First-principles data

[isotropic Eliashberg theory in r2SCAN] MgZr3P4 (Pm-3m): superconducting temperature by isotropic Eliashberg theory in r2SCAN = 1.4 K
[isotropic Eliashberg theory in r2SCAN] trigonal Nb6MoB8C3 (P-3m1, #164): superconducting temperature by isotropic Eliashberg theory in r2SCAN = 8.3 K
[isotropic Eliashberg theory in r2SCAN] ScAl2 (P63/mmc): superconducting temperature by isotropic Eliashberg theory in r2SCAN = 0.0 K; vs experimental value: ScAl2 (C15 (Cu2Mg type), Fd-3m): superconducting temperature 1.02 K
[isotropic Eliashberg theory in r2SCAN] LiMo4N5 (R3m): superconducting temperature by isotropic Eliashberg theory in r2SCAN = 27.6 K
[isotropic Eliashberg theory in r2SCAN] Pr4TmPb3Ge (Cmc21): superconducting temperature by isotropic Eliashberg theory in r2SCAN = 0.2 K
[isotropic Eliashberg theory in r2SCAN] hexagonal ordered Hf2Te0.5S0.5 (P6_3/mmc, #194): superconducting temperature by isotropic Eliashberg theory in r2SCAN = 0.0 K
[isotropic Eliashberg theory in r2SCAN] tetragonal SmAgBi2 (P4/nmm, #129): superconducting temperature by isotropic Eliashberg theory in r2SCAN = 0.1 K
[isotropic Eliashberg theory in r2SCAN] hexagonal ScW2C3 (P6_3/mmc, #194): superconducting temperature by isotropic Eliashberg theory in r2SCAN = 10.5 K
[isotropic Eliashberg theory in r2SCAN] hexagonal Sc3TiB8 (P6/mmm, #191): superconducting temperature by isotropic Eliashberg theory in r2SCAN = 0.0 K
[isotropic Eliashberg theory in r2SCAN] monoclinic ZrTi5C3 (C2/m, #12): superconducting temperature by isotropic Eliashberg theory in r2SCAN = 0.3 K
[isotropic Eliashberg theory in r2SCAN] orthorhombic ScPt3B (Cmm2, #35): superconducting temperature by isotropic Eliashberg theory in r2SCAN = 0.4 K
[isotropic Eliashberg theory in r2SCAN] TiNb2C3 (P-3m1): superconducting temperature by isotropic Eliashberg theory in r2SCAN = 9.0 K